Within r2SCAN meta-GGA, KBeP₃O₉ (P2₁2₁2₁) is found to have a root-mean-square displacement of phosphorus atoms along a at 298 K of 0.081 Å, a u_rms(P) along b at 298 K of 0.087 Å, a r.m.s. amplitude of thermal vibration of P along the c-axis at T = 298 K of 0.092 Å, a root-mean-square displacement of oxygen atoms along a at 298 K of 0.114 Å, a u_rms(O) along b at 298 K of 0.113 Å and a r.m.s. amplitude of thermal vibration of O along the c-axis at T = 298 K of 0.121 Å. Within HSE06+SOC, mobile holes (h⁺) in Nb₂PdS₆ (C2/m) is found to have a S (600 K, doping 1e+18 cm⁻³) of -3 μV/K, a S (600 K, doping 1e+19 cm⁻³) of 6 μV/K, a S (600 K, doping 1e+20 cm⁻³) of 71 μV/K and a S (600 K, doping 1e+21 cm⁻³) of 25 μV/K. NaY(PO4)F (C2/m) was studied in r2SCAN meta-GGA, where its electron Fröhlich coupling constant equals 3.01, its stabilisation energy of the electron polaron equals 184 meV, its electron-polaron mass m_pol equals 0.98 mₑ, its Fröhlich coupling constant α for holes equals 10.4 and its effective LO phonon energy ħω_LO equals 58 meV. V₃CP (Cmcm) was studied in r2SCAN meta-GGA, where its high-energy cut-off of the phonon spectrum equals 93 meV.